Task: estimate the DFT-r2SCAN result for Mg₆In₅Ga in C2/m, monoclinic.
Answer: Bader volume averaged over Mg sites 8.4 Å³, Bader volume averaged over In sites 37.5 Å³ and Bader volume averaged over Ga sites 34.0 Å³

Task: estimate the DFT-r2SCAN result for FePt₂Ag in R3̄m, rhombohedral.
Answer: interband imaginary permittivity ε″ at 3 eV 12 and interband imaginary permittivity ε″ at 5 eV 5.6

Q: What does r²SCAN+rVV10 give for Pt₂Bi₃Te in P2₁, monoclinic?
A: The principal component of the electric field gradient at the tellurium site is -8.92 ×10²¹ V/m² and the tellurium electric field gradient (EFG) asymmetry parameter is 0.03.

Task: estimate the DFT-r2SCAN result for MgZn₂Ga₆ in C2/c, monoclinic.
Answer: Bader volume averaged over Mg sites 7.5 Å³, Bader volume averaged over Zn sites 16.4 Å³ and Bader volume averaged over Ga sites 20.3 Å³